First-principles data

V5Ge2B in I4/mcm, (110) surface
functional: r²SCAN
remark: on the VGe side of (110), with the saddle 0.87 eV below the gas
r²SCAN barrier height E_b for dissociative chemisorption of gaseous NH3: 0.00 eV

Mg2Rh3Zn in Cmmm
functional: RPBE
remark: +1.85 eV and +2.05 eV on other faces
ΔE_O* − ΔE_CO* from RPBE: 2.104 eV